Calculated properties

Crystal  System  Functional  Remark  Result
Ba substituting for Al at the 180° domain wall on (11-20) in wurtzite AlN  the armchair inversion boundary, charge -1, one defect per 107 Å² of wall  LDA on r2SCAN+rVV10 geometries  not checked against measurements; a deeper place may be missing; uncorrected for its images' field, which can attract the wall  trapping energy of the defect at the domain wall, positive if attractive 0.065 eV
excess Hf atom in non-crystalline Ti37Al27C36  relaxed from the largest voids, mean over sites  RPBE on r2SCAN geometries  not checked against measurements; a learned potential made the glass  solution energy with bulk hafnium as the reference state -0.20 eV